Q: What does r²SCAN give for a Ga atom (bonded to 5 O; 3.11 Å from the defect) at an O vacancy (charge +2; the missing O was bonded to 1 Ga and 2 Zn; nearest metals Ga at 2.0 Å, Zn at 2.1 Å, Zn at 2.7 Å, Ga at 3.1 Å and Ga at 3.1 Å) in amorphous InGaZnO4 (cooled at 3 K/ps) (remark: not checked against measurements; a learned potential made the glass; the structure isn't a minimum in HSE06; includes a lasting rearrangement of the glass; without the cell's charged background, about 0.2 eV higher per unit of positive charge; with the core hole its sign may differ)?
A: The initial-state ΔBE(Ga 1s) vs. the Ga mean in the defect-free film is -0.25 eV and the initial-state contribution to the Ga 1s binding energy shift, referenced to the same atom with no defect present is -0.18 eV.